Computed values

the aqueous cleavage of the Si-N bond of SiF3-NHSi(OH)3 (a cluster model of silicon nitride) by water (helped by H3PO4), 3 further explicit waters, etchant at 1 mol/L, a second alternative to the lowest path found, associative path; LC-ωPBE-D3(BJ)/SMD//B3LYP-D4 (remark: this method missed its lab check; ωB97M-V's Si-N barriers are far below those from measured etch rates); activation free energy at 25 °C (largest rise from the reactants or any earlier minimum): 67.2 kJ/mol
aqueous oxidation of the Si-Si bond of Si(BH3⁻)(SiH3)(OH)-SiH3 (a cluster model of silicon with boron) by H2O2, 3 further explicit waters, etchant at 1 mol/L, a second alternative to the lowest path found, multistep oxidation; PBE0-D3(BJ)/SMD//B3LYP-D4 (remark: this method missed its lab check; rough, as a constrained structure stands in for a saddle); activation free energy at 25 °C (largest rise from the reactants or any earlier minimum): 119.1 kJ/mol
breaking of the Hf-O bond in a cluster model of HfO$_{2}$, Hf(OH)$_{3}$-OHf(OH)$_{3}$, on reaction with HF$_{2}$⁻ in the aqueous phase, 4 further explicit waters, etchant at 1 mol/L, a path on which the metal first binds the new group; ωB97M-V/C-PCM//B3LYP-D4 (remark: this method missed its lab check; the metal has fewer neighbors than in many solids, so may react far more easily than its film; the metal may hold too few waters; ωB97M-V's barriers on metals are below measured ones; forms with a further bridge, which can be much lower, were left out); activation free energy at 25 °C (largest rise from the reactants or any earlier minimum): 49.4 kJ/mol; log10 of the pseudo-first-order Eyring rate constant per bond in s⁻¹ at 25 °C and 1 mol/L etchant: 4.1
the aqueous cleavage of the Al-Sb bond of Al(OH)2(H2O)-SbH2 (a cluster model of AlSb) by H3PO4, 3 further explicit waters, etchant at 1 mol/L, an alternative to the lowest path found, a path on which the metal first binds the new group; ωB97M-V/SMD//B3LYP-D4 (remark: this method missed its lab check; the metal has fewer neighbors than in many solids, so may react far more easily than its film; the metal may hold too few waters; ωB97M-V's barriers on metals are below measured ones); activation free energy at 25 °C (largest rise from the reactants or any earlier minimum): 36.1 kJ/mol
the aqueous cleavage of the Si-N bond of Si(NH2)3-N(SiH3)2 (a cluster model of silicon nitride) by HCl, 3 further explicit waters, etchant at 1 mol/L, its parts already together, direct path with no adduct; ωB97M-V/C-PCM//B3LYP-D4 (remark: this method missed its lab check; another of the molecules may react from a side branch more easily; ωB97M-V's Si-N barriers are far below those from measured etch rates); activation free energy at 25 °C (largest rise from the reactants or any earlier minimum): 93.6 kJ/mol; log10 k (Eyring, per bond, k in s⁻¹, 25 °C, 1 M preassociated etchant): -3.6
Ti-O bond breaking by H2O, with assistance from NH$_{3}$, in the water-solvated Ti(OH)$_{3}$-OTi(OH)$_{3}$ cluster model of TiO$_{2}$, 3 further explicit waters, etchant at 1 mol/L, hydrolysis; PBE0-D3(BJ)/SMD//B3LYP-D4 (remark: this method missed its lab check; B3LYP-D4 and ωB97M-V disagree, so the saddle may be misplaced; the metal has fewer neighbors than in many solids, so may react far more easily than its film; the metal may hold too few waters; ωB97M-V's barriers on metals are below measured ones; forms with a further bridge, which can be much lower, were left out); activation free energy at 25 °C (largest rise from the reactants or any earlier minimum): 50.5 kJ/mol; log10 of the pseudo-first-order Eyring rate constant per bond in s⁻¹ at 25 °C and 1 mol/L etchant: 3.9
HO$_{2}$⁻ cleavage of the Si–N bond in Si(OH)F$_{2}$–NHSiH$_{3}$ (Si3N4 cluster model) in aqueous solution, without O–O bond scission, 3 further explicit waters, etchant at 1 mol/L, associative path; ωB97M-V/C-PCM//B3LYP-D4 (remark: this method missed its lab check; a deeper minimum may come first, from which it would be higher; ωB97M-V's Si-N barriers are far below those from measured etch rates); activation free energy at 25 °C (largest rise from the reactants or any earlier minimum): 44.3 kJ/mol; log10 of the pseudo-first-order Eyring rate constant per bond in s⁻¹ at 25 °C and 1 mol/L etchant: 5.0
H3O⁺-assisted hydrolysis of AlCl2(H2O)–NH2 (a cluster mimicking AlN) at the Al–N bond in water, microsolvated by 3 additional H2O, c(etchant) = 1 mol/L, bond hydrolysis; LC-ωPBE-D3(BJ)/SMD//B3LYP-D4 (remark: this method missed its lab check; the metal has fewer neighbors than in many solids, so may react far more easily than its film; the metal may hold too few waters; ωB97M-V's barriers on metals are below measured ones); activation free energy at 25 °C (largest rise from the reactants or any earlier minimum): 60.0 kJ/mol; log10 of the pseudo-first-order Eyring rate constant per bond in s⁻¹ at 25 °C and 1 mol/L etchant: 2.3
the aqueous cleavage of the In-N bond of InCl2(H2O)-NHIn(OH)2(H2O) (a cluster model of InN) by HF with H3O⁺, 3 further explicit waters, etchant at 1 mol/L, its parts already together, a path on which the metal first binds the new group; ωB97M-V/C-PCM//B3LYP-D4 (remark: this method missed its lab check; the metal has fewer neighbors than in many solids, so may react far more easily than its film; the metal may hold too few waters; ωB97M-V's barriers on metals are below measured ones; forms with a further bridge, which can be much lower, were left out); activation free energy at 25 °C (largest rise from the reactants or any earlier minimum): 64.7 kJ/mol; log10 k (Eyring, per bond, k in s⁻¹, 25 °C, 1 M preassociated etchant): 1.5
aqueous acid etch step on an oxidized Nb nitride surface (cluster NbO(OH)2-NHNbO(OH)2, Nb-N bond hydrolyzed with H3O⁺), microsolvated by 3 additional H2O, c(etchant) = 1 mol/L, bond hydrolysis; PBE0-D3(BJ)/SMD//B3LYP-D4 (remark: this method missed its lab check; the metal has fewer neighbors than in many solids, so may react far more easily than its film; the metal may hold too few waters; ωB97M-V's barriers on metals are below measured ones; forms with a further bridge, which can be much lower, were left out); activation free energy at 25 °C (largest rise from the reactants or any earlier minimum): 21.8 kJ/mol; log10 of the pseudo-first-order Eyring rate constant per bond in s⁻¹ at 25 °C and 1 mol/L etchant: 9.0
oxidation of the Si–Ge bond in the SiGe cluster model SiH$_{2}$(GeH$_{3}$)-GeH$_{3}$ by HO$_{2}$⁻ in water, 4 further explicit waters, etchant at 1 mol/L, multistep oxidation; ωB97M-V/SMD//B3LYP-D4 (remark: this method missed its lab check; ωB97M-V's barriers for Ge and SiGe are far above those from measured etch rates); activation free energy at 25 °C (largest rise from the reactants or any earlier minimum): 50.1 kJ/mol; log10 of the pseudo-first-order Eyring rate constant per bond in s⁻¹ at 25 °C and 1 mol/L etchant: 4.0; log k$_{2}$ (Eyring, per bond, k$_{2}$ in M⁻¹ s⁻¹, 25 °C, infinite dilution): 4.0
the aqueous cleavage of the Y-O bond of Y(OH)2(H2O)-OY(OH)2(H2O) (a cluster model of Y2O3) by HF, 3 further explicit waters, etchant at 1 mol/L, a path on which the metal first binds the new group; PBE0-D3(BJ)/SMD//B3LYP-D4 (remark: this method missed its lab check; the metal has fewer neighbors than in many solids, so may react far more easily than its film; the metal may hold too few waters; ωB97M-V's barriers on metals are below measured ones; forms with a further bridge, which can be much lower, were left out); activation free energy at 25 °C (largest rise from the reactants or any earlier minimum): 33.3 kJ/mol; log10 of the pseudo-first-order Eyring rate constant per bond in s⁻¹ at 25 °C and 1 mol/L etchant: 7.0
aqueous oxidation of the Si-B bond of SiH2(OH)-BH3⁻ (a cluster model of boron-doped silicon) by H2O2 with HF, 3 further explicit waters, etchant at 1 mol/L, its parts already together, one-step oxidation; PBE0-D3(BJ)/SMD//B3LYP-D4 (remark: this method missed its lab check; another of the molecules may react from a side branch more easily; B3LYP-D4 and ωB97M-V disagree, so the saddle may be misplaced); activation free energy at 25 °C (largest rise from the reactants or any earlier minimum): 109.0 kJ/mol; log10 k (Eyring, per bond, k in s⁻¹, 25 °C, 1 M preassociated etchant): -6.3
the aqueous cleavage of the Si-H bond of Si(SiH3)2(OH)-H (a cluster model of silicon) by OH⁻ with N(CH3)4⁺, 3 further explicit waters, etchant at 1 mol/L, its parts already together, associative path; r2SCAN-D4/SMD//B3LYP-D4 (remark: this method missed its lab check; rough, as its top isn't a saddle); activation free energy at 25 °C (largest rise from the reactants or any earlier minimum): 61.1 kJ/mol; log10 k (Eyring, per bond, k in s⁻¹, 25 °C, 1 M preassociated etchant): 2.1
Si–Si bond of the Si cluster SiH(SiH$_{3}$)$_{2}$–SiH$_{3}$ oxidized by aqueous H$_{2}$O$_{2}$ in the presence of H$_{3}$O⁺, 3 further explicit waters, etchant at 1 mol/L, its parts already together, one-step oxidation; LC-ωPBE-D3(BJ)/SMD//B3LYP-D4 (remark: this method missed its lab check); activation free energy at 25 °C (largest rise from the reactants or any earlier minimum): 148.8 kJ/mol; log10 k (Eyring, per bond, k in s⁻¹, 25 °C, 1 M preassociated etchant): -13.3
oxidative attack of Br$_{2}$ on the Si–Si bond of Si(SiH$_{3}$)(OH)$_{2}$–SiH$_{3}$ (a cluster representing silicon) in water, 3 further explicit waters, etchant at 1 mol/L, one-step oxidation; PBE0-D3(BJ)/SMD//B3LYP-D4 (remark: this method missed its lab check); activation free energy at 25 °C (largest rise from the reactants or any earlier minimum): 44.6 kJ/mol; log10 of the pseudo-first-order Eyring rate constant per bond in s⁻¹ at 25 °C and 1 mol/L etchant: 5.0
aqueous cleavage of the Si-Si bond of SiH(OSiH3)2-SiH3 (a cluster model of silicon's native oxide) by OH⁻ with N(CH3)4⁺, 3 further explicit waters, etchant at 1 mol/L, its parts already together, associative path; PBE0-D3(BJ)/SMD//B3LYP-D4 (remark: this method missed its lab check); activation free energy at 25 °C (largest rise from the reactants or any earlier minimum): 32.0 kJ/mol; log10 k (Eyring, per bond, k in s⁻¹, 25 °C, 1 M preassociated etchant): 7.2
H$_{2}$O$_{2}$/F⁻ oxidation of the Si-Si bond in the silicon cluster model Si(SiH$_{3}$)$_{3}$-SiH$_{3}$, in water, 3 further explicit waters, etchant at 1 mol/L, its parts already together, an alternative to the lowest path found, multistep oxidation; ωB97M-V/C-PCM//B3LYP-D4 (remark: this method missed its lab check); activation free energy at 25 °C (largest rise from the reactants or any earlier minimum): 97.2 kJ/mol
neutral Ge–O bond hydrolysis in Ge(SiH$_{3}$)$_{3}$–OH (SiGe cluster model) in water, 3 further explicit waters, in pure water, an alternative to the lowest path found, associative path; r2SCAN-D4/SMD//B3LYP-D4 (remark: this method missed its lab check); activation free energy at 25 °C (largest rise from the reactants or any earlier minimum): 101.7 kJ/mol
SiH$_{2}$(SiH$_{3}$)-SiH$_{3}$ + HO$_{2}$⁻ reaction in water (Si–Si bond oxidation, silicon cluster model), 1 further explicit water, etchant at 1 mol/L, an alternative to the lowest path found, multistep oxidation; DLPNO-CCSD(T)/CBS//B3LYP-D4 plus ωB97M-V/SMD solvation (remark: this method missed its lab check; with so few waters the barrier may be far off); activation free energy at 25 °C (largest rise from the reactants or any earlier minimum): 35.2 kJ/mol
SiH$_{3}$-SiH$_{3}$ as a silicon cluster model, Si-Si bond oxidized by HO$_{2}$⁻(aq), 1 further explicit water, etchant at 1 mol/L, multistep oxidation; r2SCAN-D4/SMD//B3LYP-D4 (remark: this method missed its lab check; with so few waters the barrier may be far off); activation free energy at 25 °C (largest rise from the reactants or any earlier minimum): 24.8 kJ/mol; log10 of the pseudo-first-order Eyring rate constant per bond in s⁻¹ at 25 °C and 1 mol/L etchant: 8.4
the aqueous oxidation of the Si-Si bond of SiH(SiH3)F-SiH3 (a cluster model of silicon) by H2O2 with F⁻, 3 further explicit waters, etchant at 1 mol/L, its parts already together, multistep oxidation; LC-ωPBE-D3(BJ)/SMD//B3LYP-D4 (remark: this method missed its lab check); activation free energy at 25 °C (largest rise from the reactants or any earlier minimum, on or off the pathway): 68.0 kJ/mol; log10 k (Eyring, per bond, k in s⁻¹, 25 °C, 1 M preassociated etchant): 0.9
the aqueous cleavage of the Ge-Ge bond of Ge(GeH3)(OH)2-GeH3 (a cluster model of germanium) by water, 2 further explicit waters, in pure water, direct path with no adduct; LC-ωPBE-D3(BJ)/SMD//B3LYP-D4 (remark: this method missed its lab check; ωB97M-V's barriers for Ge and SiGe are far above those from measured etch rates); activation free energy at 25 °C (largest rise from the reactants or any earlier minimum): 162.2 kJ/mol; log10 of the pseudo-first-order Eyring rate constant per bond in s⁻¹ at 25 °C in pure water: -15.6
Si(OH)$_{3}$-Si(SiH$_{3}$)$_{3}$ + HO$_{2}$⁻ reaction in water (Si–Si bond oxidation, silicon cluster model), 3 further explicit waters, etchant at 1 mol/L, multistep oxidation; LC-ωPBE-D3(BJ)/SMD//B3LYP-D4 (remark: this method missed its lab check); activation free energy at 25 °C (largest rise from the reactants or any earlier minimum): 59.3 kJ/mol; log10 of the pseudo-first-order Eyring rate constant per bond in s⁻¹ at 25 °C and 1 mol/L etchant: 2.4